First-principles data

[WC] CuAl2-type In2Cu (#140): DOS within ~0.4 eV of EF = 0.371 states/eV per atom
[HSE06+D3(BJ)] SnPt2SSe5 (Cm) (remark: doubtful: it includes the strain energy of another functional's geometry): E_f = -0.46 eV/atom
[hybrid DFT (HSE06)] Cu4Zn2Sn2SeS3Te4 (Cm) (remark: doubtful: it includes the strain energy of another functional's geometry): ΔH_mix relative to Cu2ZnSnSe2Te2 (Fmm2) and Cu2ZnSnS2Te2 (Fmm2) = 0.371 meV atom⁻¹
[DFT (PBEsol)] Sr4ZnIn3(110) surface (#123), 8.3 Å thick film: surface formation energy = 0.60 J/m²
[TASK] FrNa2SbS4(100) surface (#121), 3.7 Å thick film: CBM depth below vacuum = 2.44 eV
[DFT (r2SCAN)] Sc4Ru3Si (#123): unit cell dimension a = 3.261 Å, c-axis lattice parameter = 12.49 Å
[vdW-DF-C09] Mg2SSe (I-42d), I substituting for S, 10% I: calculated maximum bandgap in the neighbourhood of the Fermi energy = 2.944 eV, calculated energy gap between occupied and unoccupied states = 0.000 eV
[DFT (PBEsol)] Ge2SnN4 (#160): Debye temperature derived from elastic moduli = 633.7 K
[DFT (PBEsol)] Pt2Ag3(10-11) surface (#166), 7.2 Å thick film: surface formation energy = 1.63 J/m²
[mBEEF] Mg3Pd2Ag3(10-10) surface (#189), 12.6 Å thick film: DOS within ~0.2 eV of EF = 0.300 states/eV per atom
[DFT (r2SCAN)] BeHgZn2Te4 (#82), neutral Cu_i defect, calculated in a cell of 32 atoms: largest host-atom relaxation distance = 0.557 Å
[TM] Ta7Mo(100) surface (#139), 11.5 Å thick film: work function Φ = 4.82 eV
[DFT (r2SCAN)] Co2PdPtNi8 (#12): ΔH_mix relative to CoPdNi4 (Cmmm) and CoPtNi4 (Cmmm) = -2.289 meV atom⁻¹, Poisson's ratio from the Hill-averaged bulk and shear moduli = 0.319, aggregate compressional wave velocity VP = 5.472 km/s, isotropic aggregate VS = 2.819 km/s, Debye temperature derived from elastic moduli = 416.9 K
[MACE-MPA-0 (machine-learned potential)] Ir2Co (#12): E_f = 0.02 eV/atom
[DFT (r2SCAN)] Pb2HgSnTe2Se2 (#10): mean nearest-neighbour (NN) distance of tellurium for a coordination number of 6 = 3.117 Å, mean nearest-neighbour (NN) distance of selenium for a coordination number of 6 = 3.117 Å
[DFT (PBEsol)] strontium hexafluorogermanate (SrGeF6) (#166), (11-20) facet, 3.6 Å thick film: surface formation energy = 0.21 J/m²
[DFT-LDA] ScGe3 (#63), neutral B_i defect, calculated in a cell of 32 atoms: DOS within ~0.4 eV of EF = 0.296 states/eV per atom
[DFT (PBEsol)] pyrochlore Nd2Pt2O7, neutral v_O defect (next to 4 Nd), calculated in a cell of 44 atoms (remark: doubtful): total spin moment per cell = 25.78 μB, maximum local spin moment = 2.952 μB
[BLYP] Pd3AuZn(001) surface (#15), 9.0 Å thick film (remark: doubtful: it includes the strain energy of another functional's geometry): surface formation energy = 0.73 J/m²
[DFT (PBEsol)] Bi3Te4, I_Te defect (6-fold site) in a sheet, with 6.25% iodine: DOS within ~0.4 eV of EF = 0.457 states/eV per atom
[DFT (r2SCAN)] Ta2RuNiSn2 (#122): reciprocal of the direction-averaged inverse hole effective mass = 0.536 m0
[DFT (r2SCAN)] Zr5Si3N (#193), Nb_Zr defect (8-fold site), substituted fraction x = 1/20: ΔE_sub = -0.06 eV
[hybrid DFT (HSE06)] Sr2Si (Pnma), (110) surface, 4.3 Å film (remark: doubtful): CBM depth below vacuum = 1.92 eV
[SOGGA] Ti2CdC MAX phase, neutral v_Ti defect, supercell size: 32 atoms, reference: pure elements (remark: doubtful: it includes the strain energy of another functional's geometry): ΔEf = 4.81 eV